Calculated properties

Crystal  Symmetry  Case  Functional  Remark  Result
Ba2Bi(100) slab  No. 139  d_slab = 10.4 Å  PBEsol  -  near-Fermi-level density of states (DOS, window half-width ≈ 0.2 eV) 0.719 states/eV per atom
L12 FePd3(311) slab  No. 221  d_slab = 3.5 Å  PBEsol  -  near-Fermi-level density of states (DOS, window half-width ≈ 0.2 eV) 0.862 states/eV per atom; DOS spin polarization near E_F -44.75 %; maximum atom-resolved spin moment 3.379 μB
CaGa2Sn  Pnma  (100) surface, 10.7 Å film  r2SCAN  doubtful  near-Fermi-level density of states (DOS, window half-width ≈ 0.2 eV) 0.315 states/eV per atom
MgAg3  -  film, in (0001) orientation,, thickness t ≈ 7 Å  WC  -  near-Fermi-level density of states (DOS, window half-width ≈ 0.2 eV) 0.385 states/eV per atom